First-principles data

Task: estimate the ωB97M-V/SMD//B3LYP-D4 result for the aqueous cleavage of the Sn-O bond of Sn(OH)3-OSn(OH)3 (a cluster model of SnO2) by oxalic acid (3 further explicit waters, etchant at 1 mol/L, a path on which the metal first binds the new group) (remark: this method missed its lab check; the change with temperature is unreliable; rough, as its top isn't a saddle; the metal has fewer neighbors than in many solids, so may react far more easily than its film; the metal may hold too few waters; ωB97M-V's barriers on metals are below measured ones; forms with a further bridge, which can be much lower, were left out).
Answer: effective activation Gibbs energy at 80 °C (maximum rise above the lowest preceding minimum, reactants included) 55.2 kJ mol⁻¹ and log10(k_Eyring/s⁻¹) per bond at 80 °C with 1 mol/L etchant 4.7

Task: estimate the r²SCAN ΔSCF result for S on O's site in monoclinic ZrO2 (P21/c) (charge +2, on the O site with 3 Zr at 2.05 to 2.16 Å, atom: O with 1 S at 1.70 Å and 3 Zr at 2.18 to 2.28 Å, 1.7 Å from the defect) (remark: such values missed their lab check).
Answer: O 1s core-level shift relative to the same site in the perfect crystal 2.52 eV, ΔEB(O 1s) relative to the perfect-crystal O site average 2.29 eV, O 1s initial-state CLS vs. the equivalent site in defect-free bulk 2.58 eV and final-state contribution to the O 1s core-level shift relative to the same site in the perfect crystal -0.06 eV

Q: What does ωB97X-D3(BJ) give for the gas-phase ligand exchange Pt(CH3)2(cod) + Si2H6 → PtH(CH3)(cod) + CH3SiH2SiH3 (cod: 1,5-cyclooctadiene)?
A: The entropy change of the reaction at 298 K and 1 bar is 27.0 J/(mol K) and the ΔZPE of reaction is 1.6 kJ mol⁻¹.

Task: estimate the PBEsol result for polar orthorhombic (Pca21) ZrO2 with Mg on 3.12% of the cation sites and compensating vacancies on 1.56% of the O sites (clamped to the polar phase's (111) plane at -3% biaxial strain, in its own lowest orientation, one quasi-random Zr31MgO63 cell) (remark: not checked against measurements).
Answer: shortest axis of the pseudocubic unit cell 5.018 Å, pseudocubic lattice parameter bpc, with apc ≤ bpc ≤ cpc 5.029 Å and largest pseudocubic lattice parameter 5.182 Å

Q: What does transition-state theory on optB88-vdW//r²SCAN+rVV10 give for HfCl4 adsorbed on a full inhibitor layer of 1,3-dimethylimidazol-2-ylidene (bound by IMe + H* → C5H9N2*; 0.7 per nm²) on amorphous SiO2 with 4.1 OH per nm² (1.45 nm² cell, gas at 10 Pa) (remark: not checked against measurements; one patch of a glass that a learned potential made; the slab has a lower form; with estimated vibrations)?
A: The lg θeq for molecular adsorption at 250 °C, with no reactions considered is 0.0.

Task: estimate the rev-vdW-DF2 result for Re_Hf in free-standing monolayer 1T-HfS2 (remark: such values missed their lab check).
Answer: (+2/+1) charge transition level above the VBM -0.40 eV, (+2/+1) charge transition level below the CBM 1.62 eV, vacuum-referenced (+2/+1) charge transition level -6.92 eV, (+1/0) charge transition level above the VBM -0.06 eV, (+1/0) charge transition level below the CBM 1.28 eV and vacuum-referenced (+1/0) charge transition level -6.58 eV

Task: estimate the r²SCAN+rVV10 result for C2H6/RuAl(110), clean surface (coverage 1.00 per nm², intact).
Answer: shortest H_ads–Ru_surf bond distance 2.17 Å, largest Δd(C-H) on adsorption 0.024 Å and largest change in C–C bond distance upon adsorption -0.007 Å

Q: What does scalar-relativistic CCSD(T) give for an isolated neutral Sr–Zr atom pair (lowest electronic state found, spin-unrestricted) (remark: unlike r2SCAN's)?
A: The number of excess majority-spin electrons at a distance of 1.2 Å is 4, the number of excess majority-spin electrons at a distance of 2 Å is 0.00 and the number of excess majority-spin electrons at a distance of 2.2 Å is 0.00.

Task: estimate the HSE06 result for a C atom (bonded to 3 Si at 1.84 Å; 0.0 Å from the defect's centre; 0.9 Å into the 4H-SiC from the interface at the C face (000-1) of 4H-SiC) at a C dangling bond (backed by three Si) (charge 0; spin moment 1 μB; 0.9 Å into the 4H-SiC from the interface at the C face (000-1) of 4H-SiC) in a stack of SiO2 on the polar faces of 4H-SiC (model 2) (remark: one small model of the interface).
Answer: IAO partial charge on C in the ground state -0.82 e

Q: What does ωB97M-V/SMD//B3LYP-D4 give for the aqueous cleavage of the Si-N bond of Si(OH)3-NH2 (a cluster model of silicon nitride) by HF with H3PO4 (3 further explicit waters, etchant at 1 mol/L, its parts already together, associative path) (remark: this method missed its lab check; ωB97M-V's Si-N barriers are far below those from measured etch rates)?
A: The effective activation Gibbs energy at 25 °C (maximum rise above the lowest preceding minimum, reactants included) is 24.6 kJ mol⁻¹ and the log10(k_Eyring/s⁻¹) per bond at 25 °C with 1 mol/L pre-associated etchant is 8.5.

Task: estimate the PBEsol result for polar orthorhombic (Pca21) ZrO2 with Gd on 6.25% of the cation sites and compensating vacancies on 1.56% of the O sites ((001) film at +2% biaxial strain, one quasi-random Zr30Gd2O63 cell, uniform polarization reversal through the tetragonal structure) (remark: not checked against measurements; the tetragonal structure is no minimum here, so the path may pass by others).
Answer: ΔE between final and initial polarization states, E_final − E_initial, with dopants kept on their original sites 11.6 meV per formula unit and Ps along c (ΔP/2) 42.4 μC/cm²

Task: estimate the ωB97X-D3(BJ) result for gaseous BCl2(OMe)⁺ (doublet, cation of: dichloro(methoxy)borane).
Answer: highest Hirshfeld-partitioned spin population at a single Cl center 0.52 and sum of Hirshfeld atomic spin populations over the methoxo ligand 0.00

Q: What does r2SCAN give for an O vacancy with added F near the interface of amorphous Al2O3 on amorphous SiO2 (0.6 Å into the amorphous Al2O3 from interface 1) (remark: one site in one model; includes a wider rearrangement of the stack; not checked against measurements)?
A: The detachment energy of fluorine as a free atom when the Fermi level lies at the conduction band edge of amorphous Al2O3 is 5.74 eV.

Q: What does r²SCAN with semicore states give for an O atom (bonded to 2 In and 1 Zn at 1.97 to 2.14 Å) in amorphous InGaZnO4 of low density (5.24 g/cm³) (defect-free, quenched sample 3) (remark: such values missed their lab check; a learned potential made the glass)?
A: The ¹⁷O NMR quadrupolar coupling parameter C_Q is -3.58 MHz.

Task: estimate the r²SCAN+rVV10 result for anatase TiO2 with 1 Y for Ti and 1 P for Ti in 8 formula units (lowest arrangement found, stress-free, space group Cm, the ideal anatase cell's axes a ≤ b) (remark: not checked against measurements; the anatase cell is partly reconstructed).
Answer: unit-cell edge length a 3.525 Å, lattice parameter b 3.771 Å, lattice constant c 10.377 Å, formula unit volume Vfu 34.20 Å³ and maximum lattice angle deviation from 90° 7.5 deg

Task: estimate the ωB97X-D3(BJ) result for gaseous SiH3I⁻ (doublet, anion of: iodosilane).
Answer: highest Hirshfeld-partitioned spin population at a single H center 0.09 and Hirshfeld spin on I 0.27

Q: What does LDA on r²SCAN geometries give for slip on (110) with slip vector [001] in rhodium aluminide (No. 221) (under 2% tensile biaxial strain in the plane) (remark: not checked against measurements; the true top may lie between two points)?
A: The unstable stacking-fault energy, also relaxed sideways is 917 mJ/m².

Q: What does optB88-vdW//r²SCAN+rVV10 give for the reaction N-H* + MoCl5 → N-MoCl4* + HCl at a full inhibitor layer of butanoic acid (bound by nPrCOOH + NH2* → C4H7O2* + NH3; 4.3 per nm²) on NH2/NH-terminated amorphous Si3N4 (4.3 NH2/nm², 4.3 NH/nm²) (1.16 nm² cell) (remark: not checked against measurements; from a constrained structure, not a true saddle; its edge-sharing tetrahedra may be unusually reactive; one patch of a glass that a learned potential made; the slab has a lower form)?
A: The transition-state level, with the zero of energy at the separated reactants is 1.09 eV and the TS energy on the inhibited surface relative to that on the uninhibited surface, each at its best site is 2.11 eV.

Q: What does r²SCAN ΔSCF on r²SCAN+rVV10 geometries give for a surface Ta atom (bonded to 5 N, and to Cl of the adsorbate; 0.6 Å below the adsorbate-free surface's top heavy atom) beside reacted ClF3 (split into Cl (on Ta) and 3 × F (on Ta)) on clean cubic TaN(100) in a distorted geometry (coverage 0.65 per nm²) (remark: its lab check passed, but had no case like this; the thin slab distorts; the surface is metastable, as it has a lower form; the slab is probably too thin, so it may be 0.4 eV off; other products may be lower)?
A: The Ta 4f7/2 BE shift from the substrate signal is 0.17 eV, the initial-state component of the Ta 4f7/2 binding energy shift with respect to the substrate line is 0.13 eV and the final-state term of ΔEB(Ta 4f7/2) relative to the substrate peak is 0.04 eV.

Task: estimate the LDA on r²SCAN+rVV10 geometries result for a ferroelectric Pca2_1 Hf0.5Zr0.5O2(001) film sandwiched between Ta-terminated TaN(111) electrodes under short-circuit conditions (8 cation planes thick, ordered alloy, rock-salt TaN strained to fit the film, abrupt single-domain model, polarization counted from cubic fluorite, polarized from bottom to top, with one O moved from the film's outermost layer into the electrode at the bottom interface, one per 79 Å², neutral cell) (remark: not checked against measurements; an electrode reconstructed; the defect is spread over several sites; an unfinished lab check has two electrodes in the wrong order).
Answer: O transfer energy from the film into the electrode 0.57 eV

Task: estimate the ωB97M-V//ωB97X-D3(BJ) result for gaseous Ta(allyl)Cl4 (name: (allyl)tetrachlorotantalum).
Answer: cation relaxation energy (E_rearranged − E_neutral geometry) -0.96 eV and ΔE for anion relaxation from the neutral equilibrium structure -0.39 eV

Task: estimate the RPBE//r²SCAN+rVV10 result for the etch reaction Ni(s) + 2 Hhfac(g) → Ni(hfac)2(g) + H2(g) of elemental Ni in bulk form (Fm-3m) (remark: only r2SCAN+rVV10 has a lab check's verdict; a structure isn't fully relaxed; another spin state is close in energy).
Answer: overall reaction energy per atom removed 0.46 eV

Task: estimate the ωB97M-V/SMD//B3LYP-D4 result for Si–O bond cleavage in SiH2(OH)–OSiH3 (hydrogen silsesquioxane cluster model) by F⁻ in aqueous solution (3 further explicit waters, etchant at 1 mol/L, associative path) (remark: this method missed its lab check; no saddle was found, so a constrained structure stands in for it).
Answer: electronic energy of TS2 (Si-O bond cleavage) relative to the separated reactants -6.5 kJ mol⁻¹

Q: What does HISS give for amorphous gallium zinc oxide (1:1 Ga:Zn) with one O replaced by F (at an O site originally bonded to Ga at 1.92 Å, Ga at 1.96 Å, Zn at 2.00 Å, Zn at 2.21 Å, Fermi level at the conduction band minimum, against ½F2 and ½O2) (remark: a learned potential made the glass; not checked against measurements; one site in one model; the ion has left its site, so it's more like an interstitial near a neutral vacancy)?
A: The defect formation energy E^f[X^q] for q = -1 is 0.56 eV.

Q: What does r2SCAN give for a Zn atom (bonded to 4 O; 3.46 Å from the defect) at an O vacancy (charge 0; the missing O was bonded to 1 In, 1 Ga and 2 Zn; nearest metals Ga at 1.6 Å, In at 1.7 Å, Zn at 2.4 Å, Zn at 2.5 Å and Zn at 3.5 Å) in amorphous In-Ga-Zn oxide (In:Ga:Zn = 4:1:1) (remark: not checked against measurements; a learned potential made the glass; with the core hole its sign may differ)?
A: The initial-state contribution to the Zn 1s binding energy shift from the average over Zn atoms in the defect-free film is 0.21 eV and the initial-state Zn 1s core-level binding energy shift relative to the same atom in the defect-free structure is 0.01 eV.

Q: What does harmonic transition-state theory on rev-vdW-DF2 give for Br atom transfer from adsorbed WBr5 to the Si-terminated (112) surface of tetragonal WSi2, leaving WBr4* (remark: this method missed its lab check on barriers; the barrier may be too low, as DFT didn't follow the whole path)?
A: The log10 k_fwd (s⁻¹) at 200 °C is 11.5, the log10 k_fwd (s⁻¹) at 300 °C is 11.8, the log10 k_fwd (s⁻¹) at 400 °C is 11.9 and the base-10 logarithm of the reactive sticking coefficient at 300 °C is 0.0.

Q: What does rev-vdW-DF2//r²SCAN+rVV10 give for AlCl3 adsorption complex on hydroxylated wz-ZnO(10-10) (3.0 terminal OH/nm², 3.0 bridging OH/nm², 3.0 H2O/nm²) (coverage 0.75 per nm², intact) (remark: not checked against measurements; a bond of the surface opens)?
A: The adsorption energy using one-half the total energy of free Al2Cl6 as the zero is -1.60 eV.

Q: What does rev-vdW-DF2 give for the reaction CF3C(O)2CHC(CF3)O* → hfac* + O* on Rh(111) (hfac: hexafluoroacetylacetonate) (remark: not checked against measurements)?
A: The reaction energy at infinite separation of the adsorbed species is -0.81 eV.

Q: What does r²SCAN+rVV10 give for H2O adsorbed on a full inhibitor layer of methoxytrimethylsilane (bound by SiMe3(OMe) → SiC4H11O* + ½ H2; 2.7 per nm²) on clean (110) facet of W (1.48 nm² cell) (remark: some of the layer's molecules broke further as it was packed)?
A: The supercell dipole moment change due to adsorption, positive when the positive end points to the vacuum is 0.05 e Å, the adsorption-induced work function change is -0.07 eV, the ZPE correction to E_ads is 0.08 eV and the harmonic adsorption entropy at 250 °C and 1 bar is -146 J/(mol K).

Q: What does HSE06-D3//r²SCAN+rVV10 give for NF3 adsorbed on fluorinated monoclinic HfO2(001), with 7.6 bridging F per nm² (coverage 0.95 per nm², intact) (remark: not checked against measurements; one of several forms of this termination; the surface is metastable, as it has a lower form; at best metastable, as a reacted form is lower in r2SCAN+rVV10)?
A: The Ead (negative values indicate attraction to the surface) is -0.38 eV.

Task: estimate the RPBE//rev-vdW-DF2 result for the reaction SiCl2N(CH3)2* → N(CH3)2* + SiCl2* on Si-terminated CoSi2(111).
Answer: Ea from the adsorbed reactant 0.78 eV

Q: What does transition-state theory with Eckart tunneling on CCSD(T)//ωB97X-D3(BJ) give for the protonolysis reaction TiBr4(g) + H2O2(g) → Ti(OOH)Br3(g) + HBr(g) (remark: the same calculation in ωB97M-V missed its lab check on rates; its basis overbinds saddles with such heavy atoms, so the barrier is probably too low)?
A: The decadic logarithm of the reaction rate constant in cm³ per molecule per second at 100 °C in the high-pressure limit is -17.6, the decadic logarithm of the reaction rate constant in cm³ per molecule per second at 200 °C in the high-pressure limit is -16.9, the decadic logarithm of the reaction rate constant in cm³ per molecule per second at 300 °C in the high-pressure limit is -16.4 and the decadic logarithm of the reaction rate constant in cm³ per molecule per second at 400 °C in the high-pressure limit is -16.0.